compound, symmetry, system, method, remark, result
Cs2N2S, "R-3m, #166", -, DD-r2SCANH, -, calculated E_g (direct) 2.627 eV
CuMgTiZn, "F-43m, #216", +2% biaxial strain in the (110) plane, HSE06 hybrid DFT, -, lowest optical phonon frequency at Γ (imaginary shown as negative) 109.5 cm-1
LiO2Sb, "C2/c, #15", -, PBEsol+D3(BJ), doubtful: it includes the strain energy of another functional's geometry, formation energy from the elements -1.7 eV per atom
FeGa12Ru3, "Amm2, #38", +2.4% biaxial strain in the (001) plane, DFT-LDA, -, calculated E_g (direct) 0.377 eV